Calculated properties

r2SCAN gives AlNi6Zr in P4/mmm a reflectivity for light of wavelength 450 nm of 57 %, a reflectivity for light of wavelength 550 nm of 63 %, a reflectivity for light of wavelength 633 nm of 66 % and a reflectivity for light of wavelength 650 nm of 67 %.